DFT results

optB88-vdW on rev-vdW-DF2 geometries gives an ordered monolayer of the sulfonic acid C10H5F17O3S (R-SO3H → RSO3* + H*, R = 1H,1H,2H,2H-perfluorodecyl, H* on a surface anion) on bare α-Al2O3(1-102) slab (remark: this kind of calculation missed its lab check) a molecular areal density of lowest energy per molecule (candidates 2.05, 2.74 and 3.08) of 2.74 molecules/nm².
rev-vdW-DF2 gives an ordered monolayer of the sulfonic acid C18H38O3S (R-SO3H → RSO3* + ½ H2, R = octadecyl) on bare RuAl(110) (remark: this kind of calculation missed its lab check; r2SCAN+rVV10's magnetism here may be an artefact) a preferred areal density based on per-molecule energy (3.19 versus 3.99) of 3.99 molecules/nm².
BEEF-vdW on rev-vdW-DF2 geometries gives an ordered monolayer of the phosphonic acid C12H11O3P (R-PO(OH)2 → RPO3H* + H*, R = biphenyl-4-yl, H* on a surface anion) on pristine (10-10) face of AlN (remark: this kind of calculation missed its lab check; at one density or more, protons moved, so the layer isn't quite the equation's product; at one density or more, the molecules pull a cation off the surface, and may etch it) a molecular areal density of lowest energy per molecule (candidates 2.59, 3.24 and 4.32) of 3.24 molecules/nm².
rev-vdW-DF2 gives an ordered monolayer of the phosphonic acid C12H27O3P (R-PO(OH)2 → RPO3H* + H*, R = dodecyl, H* on a surface anion) on bare SnO2(110) in the rutile structure (remark: this kind of calculation missed its lab check; sensitive to the slab's thickness; at one density or more, not every molecule is bonded to the surface; at one density or more, a proton has passed between the heads, so the equation gives their average form; at one density or more, protons moved, so the layer isn't quite the equation's product) a molecular areal density of lowest energy per molecule (candidates 2.33, 3.11 and 4.66) of 2.33 molecules/nm².
rev-vdW-DF2 predicts that an ordered monolayer of the silanetriol C6H3F5O3Si (O-H* + R-Si(OH)3 → O-Si(OH)2R* + H2O, R = pentafluorophenyl) on 4H-SiC(0001) with one OH on every top-layer Si atom (remark: this kind of calculation missed its lab check; on the hexagonally stacked one of this polytype's two terraces; the silanes aren't cross-linked) has a molecular areal density of lowest energy per molecule (candidates 3.05, 3.49 and 4.07) of 3.05 molecules/nm².
r2SCAN+rVV10 on rev-vdW-DF2 geometries gives an ordered monolayer of the carboxylic acid C12H22O2 (R-COOH → RCOO* + ½ H2, R = undec-10-enyl) on pristine Rh(111) (remark: this kind of calculation missed its lab check) a molecular areal density of lowest energy per molecule (candidates 4.02, 4.6 and 5.36) of 4.60 molecules/nm².
r2SCAN+rVV10 on rev-vdW-DF2 geometries gives an ordered monolayer of the alkyne C10H18 (Ge-H* + R-C≡CH → Ge-CH=CHR*, R = octyl) on H-terminated Ge(111) (one H per surface Ge atom) (remark: this kind of calculation missed its lab check) a preferred areal density based on per-molecule energy (3.61 versus 4.81) of 4.81 molecules/nm².
rev-vdW-DF2 predicts that an ordered monolayer of the phosphonic acid C12H24F3O3P (R-PO(OH)2 → RPO3H* + ½ H2, R = 12,12,12-trifluorododecyl) on pristine Pt(111) (remark: this kind of calculation missed its lab check; at one density or more, includes a rearrangement of the surface) has a molecular areal density of lowest energy per molecule (candidates 3.75, 4.28 and 5) of 3.75 molecules/nm².